Simulation summary

HISS gives tetragonal TiCu2Sb (#123) a calculated bandgap of 0.0 eV.
evGW0@r2SCAN gives monoclinic Cu2CdSnTeS3 (#8) a calculated bandgap of 0.3 eV.